| compound | space group | case | functional | remark | result | expt. |
|---|---|---|---|---|---|---|
| wurtzite AlN | P63mc | -2% biaxial strain in the (0001) plane | PBEsol | - | hole mass (harmonic mean over directions) 0.860 m_e; energy relative to the unstrained cell 13.03 meV/atom; mean in-plane stress, positive in tension -9.736 GPa | - |
| cubic barium stannate | Pm3̄m, cubic | under 5 GPa pressure | PBEsol | doubtful | hole mass (harmonic mean over directions) 0.943 m_e | - |
| tetragonal ordered Ga₀.₅Al₀.₅P | P4̄m2, tetragonal | - | vdW-DF-C09 | - | hole mass (harmonic mean over directions) 0.277 m_e | - |
| wurtzite MgSe | P63mc | - | PBEsol | - | hole mass (harmonic mean over directions) 0.483 m_e | - |
| half-Heusler ZrCoBi | - | - | LDA | - | hole mass (harmonic mean over directions) 1.174 m_e | - |
| ceria (CeO₂) | Fm3̄m, cubic | under 5 GPa pressure | LDA | - | hole mass (harmonic mean over directions) 1.282 m_e | - |
| zincblende zinc sulfide | - | +1.5% [001] uniaxial strain | TASK | - | hole mass (harmonic mean over directions) 0.467 m_e | unstrained ZnS (zincblende, F-43m): hole mass 0.59 m_e (300 K) |
| zincblende cadmium telluride | - | under 4 GPa pressure | r²SCAN | - | hole mass (harmonic mean over directions) 0.216 m_e | CdTe (zincblende, F-43m) at ambient pressure: hole mass 0.66 m_e |
| fluorite cadmium fluoride | Fm3̄m, cubic | in the CaF₂ lattice | LDA | - | hole mass (harmonic mean over directions) 2.795 m_e | - |
| wurtzite cadmium selenide | P6₃mc, hexagonal | (0001) plane strained biaxially by -3%, remaining dimensions unchanged | r2SCAN+rVV10 | - | hole mass (harmonic mean over directions) 0.267 m_e | unstrained CdSe (P63mc): hole mass 0.6 m_e |
| tetragonal ordered In₀.₅Al₀.₅P | P4̄m2, tetragonal | in the GaAlP₂ lattice | LDA | - | hole mass (harmonic mean over directions) 0.271 m_e | - |
| tetragonal In₃P₂Sb | I4̄m2, tetragonal | - | mBJ | - | hole mass (harmonic mean over directions) 0.170 m_e | - |